Simulation summary

Compound & Symmetry & Case & Method & Average DOS within approximately ±0.2 eV of the Fermi level [states/eV per atom] \\
\hline
NbTiSi4 & F222 & at 2.5 GPa & RPBE & 0.257 \\
HfTa2N3 & P-3m1 & on the lattice of HfZr2N3 & r2SCAN & 0.398 \\